DFT results

Formula, System, Method, Closest H(ads)–Ir(surf) contact [angstrom]
H adatom on Ir(111) precovered with 2.9 I atoms per nm², surface cell area 1.03 nm², rev-vdW-DF2, 1.60